monoclinic HfO₂, Na_Hf center, defect charge of -3
functional: HSE06 hybrid DFT
d(Na–O) to the closest O atom: 2.17 Å
bond-stretching force constant k between Na and its nearest O neighbor: 3.0 eV/Å²
d(Na–O) for the 2nd closest O atom: 2.19 Å
Na–O stretching force constant for the 2nd nearest O atom: 2.6 eV/Å²
Na–O distance (3rd nearest O atom): 2.25 Å
Na–O stretching force constant for the 3rd nearest O atom: 1.8 eV/Å²

wet-etch reaction in which aqueous F⁻ breaks the Si-Si bond of silicon modeled as a SiH₂(OH)-SiH₂SiH₃ cluster, 3 extra explicit H2O, [etchant] = 1 M, associative pathway
functional: r2SCAN-D4/SMD//B3LYP-D4
remark: this method missed its lab check; the change with temperature is unreliable
log10 of the reaction rate per bond in 1/s from the Eyring equation at 80 °C with 1 M etchant: 4.5

gaseous Co(SiCl3)(CO), name: carbonyl(trichlorosilyl)cobalt
functional: ωB97M-V//ωB97X-D3(BJ)
remark: not checked against measurements
adiabatic ionization potential with rearrangement of the cation: 7.56 eV
EA_ad: 2.03 eV
anion vertical electron detachment energy (VEDE): 2.39 eV

gas-phase dissociative ionization e⁻ + AuCl(PMe3) → Au(PMe3)⁺ + Cl + 2 e⁻
functional: PBE0-D3(BJ)//ωB97X-D3(BJ)
remark: not checked against measurements
0 K thermochemical threshold energy: 10.21 eV

amorphous Al₂O₃ surface bearing 7.2 OH groups per nm², MoO2Cl2 adsorbed on a full inhibitor layer of trichloro(propyl)silane (bound by Si(nPr)Cl3 + H* → SiC3H7Cl2* + HCl; 2.7 per nm²), less one molecule per cell,, in-plane cell area 1.11 nm², pressure of the gas 10 Pa
functional: transition-state theory on ωB97M-V//r2SCAN+rVV10
remark: not checked against measurements; one patch of a glass that a learned potential made; the slab has a lower form; with estimated vibrations
log10 θ_mol,eq (fractional, non-reactive) at 400 °C: -5.7

hydrogenation of the surface acac ligand to Hacac* by NH₃*, leaving NH₂*, on Ru(0001), Hacac: acetylacetone (enol), acac: acetylacetonate
functional: optB88-vdW//rev-vdW-DF2
remark: the same calculation in rev-vdW-DF2 missed its lab check; a lower minimum lies just before the saddle
reaction barrier referenced to the separately adsorbed reactants: 1.03 eV

cation-codoped polar orthorhombic HfO₂ containing La (3.12% of cation sites) and Ta (3.12% of cation sites), stress-free, Hf₃₀LaTaO₆₄ SQS supercell, one configuration
functional: GGA-PBEsol
remark: not checked against measurements
direction-averaged optical permittivity: 5.17

formation of [Cu(C₃H₄N₂)(OH)(H₂O)₃]⁺ from [Cu(H₂O)₆]²⁺ and C₃H₃N₂⁻ with release of 2 H₂O in aqueous solution, ligand, in any protonation state: imidazole
functional: PBE0-D3(BJ)/SMD//B3LYP-D4 with 12 explicit outer waters
remark: the same calculation in ωB97M-V/SMD missed its lab check; the method's mean absolute error on like measurements is 2.2 log units
log K for binding at 25 °C: 16.1

vapor-phase SiF₂ insertion into a bond of MoO₂F₂ producing MoO₂(SiF₃)F
functional: CCSD(T)//ωB97X-D3(BJ)
remark: the same calculation in ωB97M-V missed its lab check on transition metals' reaction enthalpies; a species has a lower, rearranged form
ΔH_rxn at 298 K: -165.8 kJ mol⁻¹

an isolated pair of neutral Ga and Os atoms, lowest electronic state found, relative to the separate atoms
functional: scalar-relativistic CCSD(T)
remark: not checked against measurements; lacks spin-orbit coupling, which matters here
interaction energy at a separation of 2.2 Å: -2.086 eV

amorphous SiO2 with 1.4 free OH per nm², reaction Si* + TiF4(g) → [1 Ti in Si's place]* + SiF4(g) at a top Si atom (originally bonded to 4 O), 1.45 nm² cell
functional: RPBE//r2SCAN+rVV10
remark: not checked against measurements; one patch of a glass that a learned potential made; the site is in a strained three-membered ring; the surface is metastable, as it has a lower form
conversion reaction energy: -0.06 eV

CoSi in P2₁3, free-standing (100) nanofilm (thickness 1.1 nm), slab of 20 atomic layers ending in Co/Si on each side, both truncated 0.87 Å above the next Co/Si plane, 300 K, current flow along the in-plane <100> axis of lower conductance
functional: r2SCAN meta-GGA
remark: not checked against measurements; magnetic here, unlike the bulk, perhaps spuriously; functionals differ widely on its moments
width-normalised ballistic conductance for a chemical potential shift of -0.2 eV: 4.18 G₀/nm
width-normalised ballistic conductance for a chemical potential shift of -0.1 eV: 2.81 G₀/nm
width-normalised ballistic conductance for a chemical potential shift of +0.1 eV: 2.62 G₀/nm
width-normalised ballistic conductance for a chemical potential shift of +0.2 eV: 2.71 G₀/nm

TaN in P6̄m2, free-standing (0001) nanofilm (thickness 1.01 nm), 7 atomic planes thick, tantalum outermost on each side
functional: RPBE on rescaled r2SCAN geometries
remark: not checked against measurements
energy per atom relative to the bulk crystal at 0 K (excess atoms referenced to Ta metal): 0.401 eV per atom
E_excess/A_nominal at 0 K (surplus atoms vs. metallic Ta): 2.96 J m⁻²

gaseous GaCl(OMe)⁺, singlet, cation of: chloro(methoxo)gallium
functional: ωB97X-D3(BJ)
Hirshfeld charge of the gallium atom: 0.96 e
Hirshfeld charge of the chlorine atom: 0.04 e
Hirshfeld charge on the methoxy ligand: 0.00 e

periclase (MgO), P_O center, charge 0, spin 1/2, about D3d symmetry, nucleus: P with 6 Mg at 2.31 Å, part of the defect and with the most spin
functional: HSE06 hybrid DFT
remark: the isotropic part lacks core polarization
³¹P Fermi contact hyperfine constant: 3.60 MHz
dipolar ³¹P hyperfine coupling T (A∥ = A_iso + 2T): 255 MHz

cyclo-[CH(SiI₂)CHCHCHCH] on Si-terminated NbSi₂(101̄2)
functional: rev-vdW-DF2
remark: a bond is so stretched that an adsorbate may be little more than its pieces; some starts fell apart, so it may be short-lived
adsorbate net charge from Bader charge analysis: -1.74 e
Δφ on adsorption at 1.53 nm² per adsorbate: -0.62 eV
largest harmonic frequency of the adsorbed species: 3122 cm^-1

amorphous In-Ga-Zn oxide (In:Ga:Zn = 1:2:1), O atom (bonded to 1 In, 1 Ga and 2 Zn at 1.90 to 2.21 Å), defect-free, quenched sample 4
functional: r2SCAN meta-GGA
remark: such values missed their lab check; a learned potential made the glass
¹⁷O quadrupolar coupling constant C_Q: 2.69 MHz
EFG tensor asymmetry: 0.61

amorphous In-Zn oxide (In:Zn = 1:1), O atom (bonded to 2 In and 2 Zn; 2.70 Å from the defect) (the lower in shift of 2 such) at an O vacancy holding one H (charge -1; as H on metal; the missing O was bonded to 3 In and 1 Zn; nearest metals In at 1.7 Å, In at 2.3 Å, In at 2.5 Å, In at 2.5 Å and Zn at 3.5 Å)
functional: r2SCAN meta-GGA
remark: not checked against measurements; a learned potential made the glass; it may ionize in a larger cell; metals trap two of the electrons, and in HSE06 such forms are almost never as stable as charge +1; without the cell's charged background, about 0.2 eV higher per unit of positive charge; with the core hole its sign may differ
initial-state chemical shift of the O 1s binding energy from its mean in the defect-free film: -0.02 eV
initial-state O 1s core-level binding energy shift relative to the same atom in the defect-free structure: -0.03 eV

CH3CHNCH3 adsorbed on Al/Rh-terminated RhAl(110)
functional: RPBE//rev-vdW-DF2
remark: the same calculation in rev-vdW-DF2 missed its lab check
adsorption energy (negative values indicate binding): 0.05 eV
energy of formation from CH₄(g), NH₃(g) and H₂(g): 3.86 eV

AlN (wurtzite), Zn content 16.7% and Hf content 16.7% of cation sites, (0001) growth plane, +3% biaxial strain, disorder represented by a single quasi-random Al₃₂Zn₈Hf₈N₄₈ supercell
functional: r2SCAN meta-GGA
remark: the same calculation in r2SCAN+rVV10 missed its lab check
electronic dielectric constant in the basal plane: 5.09
optical dielectric constant along the c-axis: 5.32

LaYbO₃ perovskite
functional: GGA-PBEsol
remark: this method missed its lab check; 4f levels left out
calculated band gap Eg: 4.5 eV

cation-codoped polar orthorhombic ZrO₂ containing Sr (6.25% of cation sites) and Mo (6.25% of cation sites), at zero stress, single quasirandom Zr₂₈Sr₂Mo₂O₆₄ supercell without domain walls, tensor axes: 1 long axis, 3 along P (P = 0 in fluorite)
functional: DFT-LDA
remark: not checked against measurements; uncertain, as one strain is very soft
piezoelectric coefficient d31: -2.0 pm/V
piezoelectric coefficient d32: -2.6 pm/V
piezoelectric coefficient d15: -2.3 pm/V
piezoelectric coefficient d24: 12.7 pm/V

C-type Y₂O₃, F_O center, lowest-energy structure taken separately for each charge
functional: HSE06 hybrid DFT
remark: not checked against measurements
min eig(Pij), elastic dipole tensor, q = -1, EF − E_VBM = 0 (positive for expansion): 5.0 eV
middle principal elastic dipole moment at charge -1, Fermi level at VBM (sign convention: positive expands the crystal): 6.1 eV
elastic dipole tensor, max. principal value (q = -1, EF at VBM, > 0 for expansion): 6.3 eV

two-atom system of uncharged Ca and Zr in free space, lowest-lying state found, measured from the free-atom dissociation limit
functional: scalar-relativistic PBE0
remark: not checked against measurements
interaction energy at a separation of 1.2 Å: 57.03 eV
interaction energy at a separation of 1.3 Å: 38.14 eV
interaction energy at a separation of 1.4 Å: 25.51 eV
interaction energy at a separation of 1.5 Å: 16.95 eV
interaction energy at a separation of 1.6 Å: 11.16 eV
interaction energy at a separation of 1.8 Å: 4.832 eV